Simulation summary

Task: estimate the r²SCAN+U shifted to the HSE06 gap result for Ni3Li2F8 (C2/m).
Answer: refractive index at 589 nm normal to the bc plane 1.47, index of refraction for c-polarized light (589 nm) 1.50 and index of refraction along b at a wavelength of 589 nm 1.50

Q: What does r2SCAN give for Ir2Ca2Ge2B (C2/m)?
A: The Ca-3d N(E_F) per eV per Ca atom is 0.21, the Ir-5d N(E_F) per eV per Ir atom is 0.26, the Ge-4s N(E_F) per eV per Ge atom is 0.026, the Ge-4p N(E_F) per eV per Ge atom is 0.19 and the B-2p N(E_F) per eV per B atom is 0.13.

Task: estimate the r2SCAN result for GaCsH3 (P-1).
Answer: electron mass 11° off the [01−1] direction 0.42 m0, electron mass 5° off the [011] direction 0.44 m0 and electron eff. mass (10° off the (100) normal) 0.69 m0

Task: estimate the r²SCAN+U result for CoTl2GeO6 (R3).
Answer: mean local plus induced spin moment per Co atom 3 μB

Q: What does r²SCAN+rVV10 give for C12H16Cl2MnN2O3 (P-1)?
A: The energy above the hull (EAH) is 185 meV per atom, the cohesive energy (E_coh) is 4.66 eV per atom and the mass density is 1.62 g/cm³.

Q: What does HSE06 give for SrZr4As6O24 (R-3)?
A: The calculated E_gap is 6.41 eV.

Task: estimate the r2SCAN result for KSrCuH4 (P21/m).
Answer: electron band mass 0.69 m0

Q: What does r²SCAN+U+rVV10 give for VHgSbI6 (P312)?
A: The nearest-neighbour V–I distance is 2.87 Å, the nearest-neighbour Sb–I distance is 3.01 Å and the nearest-neighbour Hg–I distance is 3.22 Å.